Simulation summary

Compound & Case & Theory & Remark & Isotropic ⁶¹Ni hyperfine coupling a [MHz] \\
\hline
rutile GeO2 & point defect Ni_Ge, charge -1, spin 1/2, about D2h symmetry, nucleus: Ni with 6 O at 1.88 to 2.00 Å, part of the defect and with the most spin & HSE06 & transition-metal guests' couplings missed their lab check; much of the isotropic part may be the PAW potential's error; the orbital term is left out, and may be large & 56.1 \\